Calculated properties

indium-doped Si–5% Ge alloy grown at 700 °C with a dopant concentration of 10^16.1 cm⁻³ / HSE with exchange set by host (25% Si, 33% Ge) (remark: an upper limit) / log₁₀ of the concentration of compensating charges in cm⁻³: 12
Ge, doped with 10^20.15 cm⁻³ Ga, grown at 750 °C / r2SCAN (remark: an upper limit) / log₁₀ of the concentration of compensating charges in cm⁻³: 12